Calculated properties

| formula | symmetry | system | method | remark | result |
|---|---|---|---|---|---|
| LuCu2 | Imma | (011) top surface, current in that plane and perpendicular to [100], single crystal with fully diffuse surfaces | r2SCAN + a Boltzmann size-effect model | not checked against measurements; its bulk resistivity comes from a calculation that missed its lab check | resistivity at 295 K for a film thickness of 5 nm 38.1 micro-ohm cm; resistivity at 295 K for a film thickness of 10 nm 31.3 micro-ohm cm; resistivity at 295 K for a film thickness of 20 nm 27.6 micro-ohm cm |
| vapor-phase ligand metathesis of SiBr4 with TiCl4 giving SiBr3Cl and TiBrCl3 | - | - | ωB97M-V//ωB97X-D3(BJ) | not checked against measurements | ΔHr(T = 298 K) -5.2 kJ mol⁻¹; Gibbs free energy change for the reaction at 100 °C and 1 bar -13.8 kJ mol⁻¹; Gibbs free energy change for the reaction at 200 °C and 1 bar -16.1 kJ mol⁻¹; Gibbs free energy change for the reaction at 300 °C and 1 bar -18.5 kJ mol⁻¹; Gibbs free energy change for the reaction at 400 °C and 1 bar -20.8 kJ mol⁻¹ |
| the second transition state in the aqueous oxidation of the Si-H bond of SiH(SiH3)2-H (a cluster model of silicon) by H2O2 | - | 4 further explicit waters, etchant at 1 mol/L, multistep oxidation; at this point: H-O forms, Si-H breaks and O-O breaks | ωB97M-V/SMD//B3LYP-D4 | - | Si–H(leaving group) Wiberg bond index 0.69; IAO charge on the central Si atom 0.49 e; intrinsic atomic orbital (IAO) charge of the departing hydrogen -0.13 e |
| Hf0.5Zr0.5O2/SiO2 on a (001)-oriented silicon substrate | - | Si atom (bonded to 4 O at 1.60 to 1.68 Å; 4.1 Å from the defect's centre; 0.9 Å into the amorphous SiO2 from the SiO2/Hf0.5Zr0.5O2 interface nearest the channel's lower face) at interstitial H (charge +1; 1.2 Å into the amorphous SiO2 from the SiO2/Hf0.5Zr0.5O2 interface nearest the channel's lower face) in a stack | r2SCAN ΔSCF on HSE06 geometries | atoms' shifts narrowly missed their lab check; one small model of the interface; a final state kept from drawing electrons into an empty level; the frozen core made Si's shifts 12% too large in test molecules; includes this model's interface dipole | BE(Si 2p) − mean BE(Si 2p inside defect-free Si) 4.22 eV |
| trinickel silicide | Pm-3m | Re_Si | optB86b-vdW on r2SCAN geometries | not checked against measurements | Re impurity formation energy, referenced to bulk Re and bulk Si 2.19 eV |
| Sb_1 on Al(110) | - | - | transition-state theory on RPBE with r2SCAN+rVV10's prefactor | the same calculation in r2SCAN+rVV10 missed its lab check on barriers | site-to-site jump frequency per path along the easiest direction at 25 °C 22 s⁻¹; site-to-site jump frequency per path along the easiest direction at 100 °C 3100 s⁻¹; site-to-site jump frequency per path along the easiest direction at 250 °C 840000 s⁻¹; site-to-site jump frequency per path along the easiest direction at 400 °C 1.9e+07 s⁻¹ |
| reaction Cu(hfac)(cod)* + O* → Cu(hfac)* + cyclo[CH(O)CH2CH2CHCHCH2CH2CH]* on Cu(111) | - | cod: 1,5-cyclooctadiene, hfac: hexafluoroacetylacetonate | RPBE//rev-vdW-DF2 | the saddle is only one stage's, and another may be higher; the barrier may be far too high, as the path may not begin at the reactant's lowest pose; DFT didn't follow the whole path | energy barrier measured from the isolated adsorbed reactants 2.52 eV |
| amorphous gallium zinc oxide with an atomic Ga:Zn ratio of 1:1 | - | Zn atom (with a share of the trapped electrons; neighbours O at 1.93, 2.08 and 2.11 Å; nearest metal Ga at 2.39 Å; 1.62 Å from the defect) at an O vacancy with one H 2.4 Å away (charge -1; as H on metal; the missing O was bonded to 1 Ga and 2 Zn; the metals nearest to the vacant site are Ga at 1.4 Å, Zn at 1.6 Å, Zn at 1.7 Å, Ga at 3.3 Å and Ga at 3.4 Å) | r2SCAN ΔSCF | not checked against measurements; a learned potential made the glass; metals trap two of the electrons; without the cell's charged background, about 0.2 eV higher per unit of positive charge | ΔBE(Zn 2p) relative to the Zn mean in the defect-free film 0.37 eV |
| InGaAs2 | - | In primary knock-on atom (PKA), CuAu-ordered zinc blende structure, bonded to 4 As, 144-atom cell at 0 K, kicked about 3° off [-1-1-1], 67° from pointing at a bonded neighbour, on a line that passes 2.1 Å from the As atom 4.3 Å ahead, one trajectory after a recoil of 9.09 eV | r2SCAN molecular dynamics | may be off, as a trajectory didn't conserve energy well | primary knock-on atom (PKA) kinetic energy Ek at a simulation time of 73.68 fs 3.63 eV; primary knock-on atom (PKA) kinetic energy Ek at a simulation time of 113.23 fs 1.16 eV; primary knock-on atom (PKA) kinetic energy Ek at a simulation time of 165.73 fs 0.26 eV; primary knock-on atom (PKA) kinetic energy Ek at a simulation time of 248.23 fs 0.06 eV; primary knock-on atom (PKA) kinetic energy Ek at a simulation time of 375.73 fs 0.13 eV; primary knock-on atom (PKA) kinetic energy Ek at a simulation time of 563.23 fs 0.11 eV |
| vapor-phase ligand metathesis of HfI4 with SiH2Cl2 giving HfHI3 and SiHCl2I | - | - | r2SCAN-D4//ωB97X-D3(BJ) | not checked against measurements | ΔHr(T = 298 K) 115.8 kJ mol⁻¹ |
| zincblende zinc selenide | F-43m | Sb_Se, charge -1 | hybrid DFT (HSE06) | - | Sb-Zn bond length (4 nearest Zn atoms) 2.51 Å; Sb–Zn bond-stretching stiffness for each of the 4 Zn atoms closest to Sb 7.0 eV/Å² |
| aqueous species Fe(C7H6N2)(H2O)5³⁺ | - | octahedral, sextet, ligand bound by 1 ring N, protonated at ring N; ligand, in any protonation state: benzimidazole | ωB97M-V/SMD//B3LYP-D4 with no outer waters | - | net atomic charge of iron from intrinsic atomic orbitals 1.99 e; intrinsic atomic orbital charge on the benzimidazole ligand 0.27 e; mean IAO charge of the aqua ligands 0.15 e; IAO partial charge of the most positively charged hydrogen atom 0.457 e; net spin population (α − β) on Fe 4.39 |
| MoN | Pnma | Bi on Mo's site | DFT (r2SCAN) | not checked against measurements; the perfect host can distort, which makes this less sure | Bi impurity formation energy, referenced to bulk Bi and bulk Mo 6.32 eV |
| beta-gallium(III) oxide | - | Li_Ga-Cl_O pair, charge 0, spin 1/2, on the Ga site with 4 O at a mean 1.84 Å and the O site with 3 Ga at a mean 1.91 Å, about C1 symmetry | r2SCAN on HSE06 geometries | - | spin population summed over all Cl atoms 0.01 electrons; spin population summed over all Ga atoms -0.02 electrons; spin population summed over all Li atoms -0.01 electrons; spin population summed over all O atoms 1.01 electrons |
| parallel-plate capacitor of wurtzite-type Al0.67Sc0.33N(0001) with both Mo(110) plates grounded | - | 8 cation planes thick, ordered alloy with zigzag chains of the rarer cation, bcc Mo strained to fit the film, abrupt single-domain model, with Pt in place of the metal of the electrode's first plane at its top interface, polarized toward the top interface | TASK on r2SCAN+rVV10 geometries | not checked against measurements; an electrode reconstructed | out-of-plane electric field Ez inside the film (negative if antiparallel to P) 3.7 MV/cm |
| additional beryllium atom in the amorphous Pd80Si20 matrix | - | relaxed from the largest voids, mean over sites | RPBE on r2SCAN geometries | the same calculation in r2SCAN missed its lab check; a learned potential made the glass; single hops understate the barrier to diffusion | Em of the easiest single hop 0.58 eV |
| gaseous Fe(C2H4)(CO)3 | - | name: tricarbonyl(ethylene)iron | B2GP-PLYP-D3(BJ)//ωB97X-D3(BJ) | not checked against measurements; a ground state's spin is unsure; spin-contaminated; this method's vertical and adiabatic electronic energies are in an impossible order, so at least one is poor | adiabatic electron affinity (AEA) 2.03 eV |
| near-interface In_Hf in an a-HfO2/a-In3GaZn2O8 stack | - | 0.0 Å into the amorphous In3GaZn2O8 from interface 1, at a site bonded to 6 O | hybrid DFT (HSE06) | one site in one model; involves a charge at which the stack's own anions bond to each other; this method missed its lab check | spacing of the (q/q−1) and (q+1/q) charge transition levels, U_eff = ε(q/q−1) − ε(q+1/q), at q = 0 -0.85 eV |
| cubic Sc2O3 | Ia-3 | Mg on Sc's site next to a vacancy of Sc, in its lowest form at each charge | hybrid DFT (HSE06) | the spin is unsure; not checked against measurements | lowest principal elastic dipole moment at charge 0 (positive sign: defect expands the lattice) -4.9 eV; second-largest principal component of the elastic dipole tensor for charge state 0 (positive if the defect expands the lattice) 5.3 eV; largest principal value of the elastic dipole tensor in charge state 0 (positive for lattice expansion) 8.2 eV |
| alpha-quartz SiO2 | P3221 | Al on Si's site next to interstitial H, net spin 1 μB at charge +1 and 0 μB at charge 0 | hybrid DFT (HSE06) | from an extrapolated curve; such values missed their lab check | E(q = +1, Req of q = 0) − E(q = +1, Req of q = +1) 0.89 eV; mean number of phonons emitted (Huang–Rhys factor) on relaxing in charge state +1 from the charge 0 geometry 22 |
| a free-standing (101) film of 6 cation layers cut from anatase (I41/amd) TiO2 | - | 2×1 cell, bare, doped with 1 Zr for Ti per 39 Å² cell, dopants in the outermost cation layer | r2SCAN+rVV10 | not checked against measurements; the k-mesh can miss a band edge | ionization potential (IP) at the face nearest the dopants 7.84 eV; ionisation potential of the surface furthest from the dopants 7.69 eV; χ (dopant-side surface) 5.21 eV; electron affinity χ on the far side of the film 5.07 eV; computed E_gap (counting any surface states) 2.6 eV |
| amorphous In-Zn oxide (In:Zn = 1:5) | - | Zn atom (with a share of the trapped electrons; neighbours O at 1.92, 1.95 and 2.29 Å; nearest metal Zn at 2.43 Å; 2.55 Å from the defect) at interstitial H (charge -1; as a hydroxyl; nearest metals Zn at 2.4 Å, Zn at 2.4 Å, Zn at 2.5 Å, Zn at 2.6 Å and Zn at 2.6 Å) | HSE06 ΔSCF on r2SCAN geometries | not checked against measurements; a learned potential made the glass; it may ionize in a larger cell; metals trap two of the electrons, and in HSE06 such forms are almost never as stable as charge +1; includes a lasting rearrangement of the glass; without the cell's charged background, about 0.2 eV higher per unit of positive charge | ΔBE(Zn 2p) relative to the Zn mean in the defect-free film -0.10 eV |
| reaction NiCp(NO)(g) + 6/5 SiH3Cl(g) → NiSi(s) + 4/5 CpH(g) + 1/5 SiCl2(g) + CO(g) + 4/5 HCl(g) + NH3(g) | - | - | CCSD(T) with measured sublimation enthalpies and rev-vdW-DF2's formation energy of the solid | - | ΔH_rxn(298 K) -2.45 eV |
| titanium diboride | P6/mmm | In_B, rich limits set by the pure elements or spontaneous vacancies, ignoring other compounds | RPBE on r2SCAN geometries | not checked against measurements; may not be converged with the cell's size | solution energy of In under Ti-rich conditions, relative to bulk In 7.10 eV; solution energy of In under B-rich conditions, relative to bulk In 8.65 eV |